Simulation summary

formula	space group	case	method	WF [eV]
ZrZn	Pm-3m	(310) surface	LDA	4.13
YMnAl(013) slab	Imma, no. 74	-	r2SCAN	3.68
Ti4TaGe3(2-1-12) slab	P-31m, no. 162	-	r2SCAN	4.08
ScHf4N5	Immm	(103) surface	r2SCAN	2.40
ZrGa3(101) slab	I4/mmm, no. 139	-	r2SCAN	4.47
Hf2CuAs	P21/m	(10-1) surface	r2SCAN+rVV10	4.36
ZrNbSn	I4/mmm	(001) surface	PBEsol	3.72
Nb4W5(219) slab	I4/mmm, no. 139	-	r2SCAN	3.96
TiV2C2(001) slab	Immm, no. 71	-	PBEsol	2.65
PrZnGe(11-28) slab	P63/mmc, no. 194	-	r2SCAN	3.57
Ta2CuGa3(10-10) slab	P63/mmc, no. 194	-	r2SCAN	4.53
GdGa	Cmcm	(111) surface	r2SCAN	3.62